Calculations on monoclinic Hf0.5Zr0.5O2 (P21/c) (lattice-matched to the polar phase's (111) plane under -2% biaxial strain, own minimum-energy orientation, cation disorder from a single Hf16Zr16O64 SQS) with r2SCAN+rVV10 (remark: the monoclinic phase is strongly distorted) yield an effective coordination number of Hf of 6.4, a mean bond length of Hf of 2.113 Å, an effective coordination number of Zr of 6.3, a mean bond length of Zr of 2.122 Å, an effective coordination number of O of 3.3 and a mean bond length of O of 2.121 Å.

Calculations on polar orthorhombic (Pca21) HfO2 ((101) film at +2% biaxial strain) with r2SCAN+rVV10 yield an effective coordination number of Hf of 6.7, a mean bond length of Hf of 2.143 Å, an effective coordination number of O of 3.4 and a mean bond length of O of 2.143 Å.